rhombohedral Ba2Au6ZnGa (R-3m, #166), Si atom occupying a Ga lattice site (Si(Ga)), 1/4 substitution
functional: optB88-vdW
remark: doubtful: it includes the strain energy of another functional's geometry
substitutional energy: -0.02 eV